[DFT (r2SCAN)] C substituting for Si at the Σ9 (221)[1-10] symmetric tilt grain boundary in fluorite CoSi2, A = 1.27 nm² per solute (remark: not checked against measurements): segregation energy from a substitutional site in bulk CoSi2 (negative if bound) (most stable site) = -1.24 eV